Relaxed structures from a DFT study of the aqueous equilibrium [Co(HSO4)(H2O)5]²⁺ ⇌ [Co(SO4)(H2O)5]⁺ + H⁺; ligand, in any protonation state: sulfate

They can include metastable forms and fragments. Learned potentials proposed many of the starting structures.

A dissolved species (1 Co, 11 H, 9 O and 1 S atoms, charge +2, singlet), relaxed in B3LYP-D4 in a continuum of water:
22
pbc="F F F"
Co 0.119 0.272 -0.464
O -0.608 -1.361 0.189
S -1.163 -1.623 1.574
O -1.786 -2.909 1.608
O 0.099 -1.759 2.518
O -1.936 -0.48 2.021
O -1.351 1.33 0.142
O 0.875 1.825 -1.301
O 1.002 0.621 1.212
O 1.666 -0.727 -0.992
O -0.815 -0.079 -2.091
H -1.084 -1.015 -2.165
H 1.952 -0.574 -1.913
H 0.821 1.506 1.584
H 1.81 1.977 -1.062
H -1.784 0.868 0.907
H 0.625 -0.928 2.508
H -2.035 1.427 -0.547
H 1.973 0.549 1.133
H 0.401 2.644 -1.061
H -0.293 0.124 -2.89
H 1.513 -1.688 -0.91

A dissolved species (1 Co, 11 H, 9 O and 1 S atoms, charge +2, singlet), relaxed in B3LYP-D4 in a continuum of water:
22
pbc="F F F"
Co 0.201 -0.501 -0.112
O 0.662 1.167 0.677
S -0.297 2.231 1.174
O -0.844 2.948 -0.126
O -1.418 1.605 1.849
O 0.428 3.243 1.874
O -0.996 -0.986 1.294
O 1.312 -0.012 -1.595
O 1.648 -1.25 0.883
O -0.068 -2.225 -0.912
O -1.288 0.281 -1.053
H -1.307 2.301 -0.703
H -0.54 -1.487 1.996
H -1.346 -0.159 1.717
H 1.824 0.796 -1.396
H 1.964 -0.692 -1.851
H 2.164 -1.911 0.382
H 2.282 -0.57 1.181
H -0.271 -2.181 -1.866
H -0.811 -2.709 -0.503
H -1.157 0.276 -2.021
H -2.142 -0.164 -0.888

A dissolved species (1 Co, 11 H, 9 O and 1 S atoms, charge +2, singlet), relaxed in B3LYP-D4 in a continuum of water:
22
pbc="F F F"
Co 0.193 -0.388 0.345
O 0.242 1.477 -0.025
S -0.747 2.268 -0.858
O -0.402 1.93 -2.364
O -2.096 1.807 -0.591
O -0.477 3.665 -0.726
O -0.398 -0.789 -1.445
O 1.999 -0.483 -0.287
O 0.318 -2.241 0.832
O -1.636 -0.368 0.895
O 0.712 0.054 2.129
H -0.504 0.966 -2.531
H 0.273 -1.282 -1.956
H -1.217 -1.319 -1.484
H 2.621 -0.88 0.353
H 2.348 0.405 -0.491
H 0.675 -2.804 0.119
H -0.545 -2.628 1.071
H -2.096 0.4 0.467
H -1.717 -0.24 1.859
H 1.412 -0.524 2.489
H 1.044 0.97 2.199

A dissolved species (1 Co, 11 H, 9 O and 1 S atoms, charge +2, singlet), relaxed in B3LYP-D4 in a continuum of water:
22
pbc="F F F"
Co -0.394 0.171 -0.339
O -0.37 -0.155 1.542
S 0.541 -1.092 2.303
O 1.939 -0.354 2.397
O 0.731 -2.318 1.55
O 0.098 -1.204 3.657
O -2.305 0.174 -0.209
O -0.494 0.538 -2.22
O -0.418 2.04 0.073
O 1.531 0.139 -0.4
O -0.489 -1.691 -0.737
H -0.059 2.228 0.961
H -2.691 1.058 -0.361
H 1.933 1.003 -0.613
H 0.283 1.009 -2.576
H -0.07 -1.922 -1.587
H -2.73 -0.429 -0.847
H 1.9 -0.5 -1.041
H 0.075 2.603 -0.553
H -0.024 -2.207 -0.027
H -1.273 1.072 -2.471
H 2.286 -0.163 1.498

A dissolved species (1 Co, 11 H, 9 O and 1 S atoms, charge +2, singlet), relaxed in B3LYP-D4 in a continuum of water:
22
pbc="F F F"
Co 0.168 0.318 0.408
O -1.357 0.388 -0.735
S -1.486 -0.172 -2.135
O -2.709 0.278 -2.723
O -0.257 0.052 -2.873
O -1.676 -1.734 -1.96
O -0.244 2.128 0.89
O 0.533 -1.491 -0.131
O 1.667 0.301 1.61
O -1.019 -0.26 1.795
O 1.319 1.011 -0.947
H 0.985 0.732 -1.839
H 1.562 0.89 2.382
H 0.528 2.724 0.863
H -1.822 -0.689 1.443
H 0.397 -2.145 0.583
H -0.618 2.198 1.788
H 1.441 -1.634 -0.463
H 2.238 0.694 -0.868
H 1.881 -0.581 1.97
H -0.628 -0.882 2.437
H -0.903 -2.125 -1.496

A dissolved species (1 Co, 11 H, 9 O and 1 S atoms, charge +2, quintet), relaxed in B3LYP-D4 in a continuum of water:
22
pbc="F F F"
Co 0.412 0.144 0.035
O -0.27 -0.922 -1.343
S -1.541 -1.73 -1.637
O -1.676 -2.772 -0.659
O -2.7 -0.681 -1.447
O -1.561 -2.077 -3.023
O 2.31 0.124 -0.596
O -1.495 0.305 0.857
O 0.07 1.891 -0.941
O 0.741 -1.554 1.166
O 1.031 1.168 1.704
H -2.652 -0.278 -0.545
H 2.726 0.942 -0.925
H 2.97 -0.34 -0.051
H -1.629 -0.205 1.677
H -1.796 1.213 1.046
H -0.381 2.595 -0.441
H 0.819 2.311 -1.399
H 1.338 -2.208 0.762
H 1.093 -1.38 2.057
H 1.824 1.718 1.571
H 0.368 1.737 2.134

A dissolved species (1 Co, 11 H, 9 O and 1 S atoms, charge +2, quintet), relaxed in B3LYP-D4 in a continuum of water:
22
pbc="F F F"
Co 0.38 -0.197 0.086
O 0.176 1.416 -0.844
S -0.904 2.484 -1.045
O -1.194 3.106 0.215
O -2.158 1.661 -1.525
O -0.541 3.31 -2.155
O 0.074 -1.282 -1.626
O 2.359 -0.333 -0.16
O 0.437 -1.958 1.149
O -1.671 -0.268 0.429
O 0.622 0.775 1.867
H -2.385 0.966 -0.859
H 0.843 -1.378 -2.215
H -0.295 -2.175 -1.51
H 2.72 -1.055 -0.705
H 2.942 -0.234 0.615
H 1.2 -2.529 0.946
H -0.353 -2.525 1.082
H -1.957 -0.079 1.342
H -2.109 -1.101 0.172
H 0.295 0.307 2.657
H 1.518 1.087 2.083

A dissolved species (1 Co, 11 H, 9 O and 1 S atoms, charge +2, quintet), relaxed in B3LYP-D4 in a continuum of water:
22
pbc="F F F"
Co 0.129 -0.061 -0.47
O -0.74 -1.03 0.857
S -1.074 -0.89 2.355
O 0.151 -0.849 3.099
O -1.795 0.504 2.438
O -2.062 -1.862 2.701
O -0.051 1.676 0.682
O 0.356 -1.584 -1.747
O 1.086 1.119 -1.814
O 1.953 -0.423 0.44
O -1.626 0.49 -1.422
H -0.488 2.419 0.225
H 1 -2.284 -1.539
H 2.171 -1.368 0.532
H -2.426 0.099 -1.028
H 1.545 1.91 -1.477
H 1.701 0.671 -2.423
H -1.656 0.258 -2.367
H 2.72 -0.015 -0.001
H -0.443 -2.012 -2.104
H 0.782 2.027 1.048
H -1.236 1.206 2.014

A dissolved species with 12 outer waters (1 Co, 35 H, 21 O and 1 S atoms, charge +2, singlet), relaxed in B3LYP-D4 in a continuum of water:
58
pbc="F F F"
Co -0.234 0.694 0.565
O -0.536 2.596 0.326
S -1.648 3.221 -0.464
O -1.327 2.832 -1.973
O -2.923 2.624 -0.114
O -1.565 4.652 -0.418
O -0.804 0.327 -1.241
O 1.52 0.94 -0.15
O 0.135 -1.123 0.988
O -2.026 0.349 1.14
O 0.269 1.175 2.336
H -1.165 1.844 -1.99
H -0.065 -0.052 -1.839
H -1.596 -0.289 -1.336
H 2.163 0.224 0.069
H 1.957 1.841 -0.068
H 1.106 -1.327 0.892
H -0.343 -1.804 0.42
H -2.601 1.121 0.953
H -2.1 0.105 2.122
H 0.533 0.424 2.927
H 0.948 1.918 2.404
O 0.959 -0.629 -2.86
H 1.738 -0.051 -2.876
H 1.277 -1.488 -2.477
O 1.605 -2.934 -1.613
H 0.708 -3.134 -1.268
H 1.912 -3.73 -2.11
O 2.581 3.339 -0.15
H 3.531 3.366 -0.341
H 2.128 3.723 -0.948
O -4.868 -0.668 0.024
H -4.456 -0.466 0.879
H -5.507 -1.371 0.217
O 2.683 -1.437 0.343
H 3.385 -1.814 0.894
H 2.489 -2.083 -0.385
O 1.87 3.235 2.51
H 2.683 3.094 3.02
H 2.168 3.401 1.586
O 1.268 4.243 -2.348
H 0.441 3.735 -2.438
H 1.766 4.054 -3.159
O 2.566 -5.086 -3.019
H 2.351 -5.948 -2.627
H 2.219 -5.138 -3.924
O -2.165 -0.393 3.631
H -1.25 -0.65 3.882
H -2.697 -1.198 3.729
O -0.964 -2.99 -0.496
H -1.345 -3.733 -0.004
H -1.717 -2.539 -0.952
O -2.808 -1.338 -1.59
H -3.119 -1.396 -2.506
H -3.604 -1.127 -1.032
O 0.566 -0.832 4.089
H 0.966 -1.67 3.807
H 0.944 -0.643 4.962
